Calculated properties

## orthorhombic Sc3P (space group No. 62), neutral phosphorus monovacancy (V_{P}), simulation box of 32 atoms
DFT-PBEsol results
average DOS within approximately ±0.4 eV of the Fermi level: 1.179 states/eV per atom

## orthorhombic Ti2TaSi6 (space group No. 21), niobium incorporated on the tantalum sublattice (Nb_{Ta}), substitution level 1/4
DFT-r2SCAN results
substitutional energy: -0.17 eV